First-principles data

According to GGA-PBEsol, the (11-20) surface plane of intermetallic Ru3RhCo3 [R3m] (5.2 Å thick film) has a net magnetization of 0.65 μ_B/atom.